- Y3Ag3Al8 (C2/m), Si substituting for Al (5-fold site), 1 in 16: r2SCAN a-axis lattice constant 13.36 Å, unit cell dimension b 9.778 Å, c-axis lattice parameter 4.352 Å, average distance from the dopant site to its 5 nearest neighbors 2.618 Å, relative change in mean atomic volume -0.677 %
- In3 Rh1 (Pnma, No. 62): PBEsol a-axis lattice constant 7.372 Å, unit cell dimension b 8.314 Å, c-axis lattice parameter 5.302 Å, ρ 9.142 g/cm^3, nearest-neighbor distance averaged over all atoms 2.727 Å, mean interatomic distance between indium and its 12 nearest neighbouring atoms 3.120 Å
- boron antimonide (BSb) (P42/mnm, No. 136): HSE06 a-axis lattice constant 6.394 Å, c-axis lattice parameter 3.690 Å, ρ 5.837 g/cm^3, nearest-neighbor distance averaged over all atoms 2.245 Å, mean interatomic distance between boron and its 4 nearest neighbouring atoms 2.269 Å
- Ba2 Cu4 Sb3 Sn1 (P-4m2, No. 115): r2SCAN a-axis lattice constant 4.648 Å, c-axis lattice parameter 10.88 Å
- In3 Mg12 Pd1 (P4/mmm, No. 123), point defect Ca(Mg) (site 1 of 5), 4.17% Ca-doped: r2SCAN a-axis lattice constant 4.403 Å, c-axis lattice parameter 17.74 Å, average distance from the dopant site to its 12 nearest neighbors 3.103 Å, relative change in mean atomic volume 2.013 %
- Ga1 Si2 Ta5 (Fmmm, No. 69), point defect Cd(Ga), 1/4 substitution: r2SCAN a-axis lattice constant 9.341 Å, unit cell dimension b 9.341 Å, c-axis lattice parameter 11.91 Å, average distance from the dopant site to its 10 nearest neighbors 2.840 Å, relative change in mean atomic volume 1.013 %
- Al1 Sb2 Y6 (P-62m, No. 189): r2SCAN a-axis lattice constant 8.239 Å, c-axis lattice parameter 4.366 Å, ρ 5.202 g/cm^3, nearest-neighbor distance averaged over all atoms 3.129 Å, smallest interatomic separation 3.032 Å
- VZn3Ga3 (R-3m): r2SCAN a-axis lattice constant 5.280 Å, c-axis lattice parameter 13.52 Å, ρ 6.963 g/cm^3, nearest-neighbor distance averaged over all atoms 2.640 Å, mean interatomic distance between zinc and its 10 nearest neighbouring atoms 2.688 Å
- Cl6 Cs1 In1 Pb1 (P312, No. 149), point defect Sn(Pb), 1/6 substitution: PBEsol a-axis lattice constant 7.113 Å, c-axis lattice parameter 7.412 Å, average distance from the dopant site to its 6 nearest neighbors 2.831 Å, relative change in mean atomic volume -0.233 %
- Co4 Pt1 Rh2 (R3m, No. 160): PBEsol a-axis lattice constant 2.611 Å, c-axis lattice parameter 43.67 Å, ρ 12.30 g/cm^3, nearest-neighbor distance averaged over all atoms 2.489 Å, smallest interatomic separation 2.412 Å
- Ge4 O9 Sn1 (C2, No. 5): r2SCAN a-axis lattice constant 7.382 Å, unit cell dimension b 11.50 Å, c-axis lattice parameter 4.661 Å
- Ba1 Ga2 Pt1 (R-3m, No. 166): r2SCAN a-axis lattice constant 4.331 Å, c-axis lattice parameter 17.83 Å, ρ 8.114 g/cm^3, nearest-neighbor distance averaged over all atoms 2.790 Å, smallest interatomic separation 2.575 Å